Simulation summary

| Compound | Space group | System | Method | Result |
|---|---|---|---|---|
| CuRbTe | Pmma, orthorhombic | - | a relaxation time of 10 fs in r2SCAN with spin-orbit coupling | doping-optimized n-type power factor at 600 K for a 10 fs scattering time 11.2 μW/(cm K²); p-type power factor maximised over carrier concentration at 600 K for a 10 fs scattering time 21.9 μW/(cm K²) |
| AlSnTe | R-3m, rhombohedral | temperature: 600, doping: 20 | a relaxation time of 10 fs in r2SCAN with spin-orbit coupling | doping-optimized n-type power factor at 600 K for a 10 fs scattering time 38.1 μW/(cm K²) |